Calculated properties

Calculations on InGa₂Sb₃ [R3] with MACE-MPA-0 (machine-learned potential) yield an elastic constant C44 of 21.13 GPa, a Poisson's ratio (Hill average) of 0.282, a Vickers hardness (empirical estimate) of 3.535 GPa, a longitudinal speed of sound in a polycrystal of 3.780 km/s, a transverse speed of sound in a polycrystal of 2.083 km/s and an elastic Debye temperature of 218.2 K.
With PET-OMAD-S+D3(BJ) (machine-learned potential), we obtain for In₂AlP₃ [P3m1] (at the lattice parameters of In₂AlAs₃) an elastic constant C44 of 29.49 GPa, a Poisson's ratio (Hill average) of 0.212, a longitudinal speed of sound in a polycrystal of 4.882 km/s, a transverse speed of sound in a polycrystal of 2.950 km/s and an elastic Debye temperature of 329.5 K.
With PBE, we obtain for LiPdIn₂ [Fm3̄m] an elastic constant C44 of 47.47 GPa and a Poisson's ratio (Hill average) of 0.328.
Calculations on Ba3Cd3SiGe2 [R32] with SevenNet-0 (machine-learned potential) yield an elastic constant C44 of 11.61 GPa, a Poisson's ratio (Hill average) of 0.339, a longitudinal speed of sound in a polycrystal of 3.363 km/s, a transverse speed of sound in a polycrystal of 1.658 km/s and an elastic Debye temperature of 175.6 K.
Calculations on Cu₂SnO₄ [I4̄2m] with SevenNet-l3i5 (machine-learned potential) (remark: doubtful: it relaxed to a cell whose proportions differ from the given one's by over 8%) yield an elastic constant C44 of 8.85 GPa, a Poisson's ratio (Hill average) of 0.372, a longitudinal speed of sound in a polycrystal of 3.883 km/s, a transverse speed of sound in a polycrystal of 1.753 km/s and an elastic Debye temperature of 248.0 K.
With MACE-MPA-0+D3(BJ) (machine-learned potential), we obtain for InAl₅P₆ [P31m] an elastic constant C44 of 34.20 GPa, a Poisson's ratio (Hill average) of 0.312, a Vickers hardness (empirical estimate) of 6.030 GPa, a longitudinal speed of sound in a polycrystal of 7.149 km/s, a transverse speed of sound in a polycrystal of 3.739 km/s and an elastic Debye temperature of 450.6 K.
With PET-MAD-S 1.6 (machine-learned potential), we obtain for CsRbSnF₆ [P3m1] an elastic constant C44 of 14.58 GPa, a Poisson's ratio (Hill average) of 0.279, a longitudinal speed of sound in a polycrystal of 3.178 km/s, a transverse speed of sound in a polycrystal of 1.759 km/s and an elastic Debye temperature of 222.4 K.
With PET-OMat-S (machine-learned potential), we obtain for FeCo₆Pt [P4/mmm] an elastic constant C44 of 122.8 GPa, a Poisson's ratio (Hill average) of 0.243, a longitudinal speed of sound in a polycrystal of 4.866 km/s, a transverse speed of sound in a polycrystal of 2.834 km/s and an elastic Debye temperature of 413.3 K.
With PET-OMAD-S (machine-learned potential), we obtain for TaW₂CN₂ [P6̄m2] an elastic constant C44 of 207.0 GPa, a Poisson's ratio (Hill average) of 0.259, a longitudinal speed of sound in a polycrystal of 6.358 km/s, a transverse speed of sound in a polycrystal of 3.627 km/s and an elastic Debye temperature of 550.9 K.
Calculations on Ba₂CeWS₆ [P4/mmm] with PET-OMat-S (machine-learned potential) yield an elastic constant C44 of 18.96 GPa.
With SevenNet-l3i5 (machine-learned potential), we obtain for CoCu [P6̄m2] an elastic constant C44 of 53.65 GPa.
Calculations on FeIr₆Pt [P4/mmm] with MACE-MPA-0 (machine-learned potential) yield an elastic constant C44 of 207.4 GPa.